Simulation summary

We ran DFT-PBEsol on Li₃Fe₃Se₄ (Cm) (remark: not the ground state) and found that its avg. 1NN shell distance (Li site) is 2.716 Å.